Nd3Ga3Ge2O10S3 (P-62c): theory against experiment

Lattice constant a. Experiment gives 10.016 Å (hexagonal, single crystal). Calculations give 10.21 Å with BEEF-vdW, 10.07 Å with HSE06, 10.06 Å with r²SCAN, 10.09 Å with revTPSS, 10.07 Å with PBE0, 10.17 Å with PBE, 10.2 Å with B3LYP, 10.02 Å with PBEsol, 9.905 Å with LDA, 10.05 Å with MS2, 10.07 Å with optB86b-vdW, 10.3 Å with RPBE, 10.05 Å with SCAN and 10.04 Å with r²SCANh.

Lattice constant c. In the lab it is 7.337 Å (hexagonal, single crystal). Calculations give 7.33 Å with MS2, 7.465 Å with revPBE, 7.359 Å with PBE0, 7.327 Å with AM05, 7.316 Å with PBEsol, 7.344 Å with revPBE+D3, 7.36 Å with rev-vdW-DF2, 7.361 Å with HSE06, 7.427 Å with rVV10, 7.357 Å with r²SCAN, 7.252 Å with LDA, 7.407 Å with PBE, 7.35 Å with r²SCANh and 7.382 Å with optB88-vdW.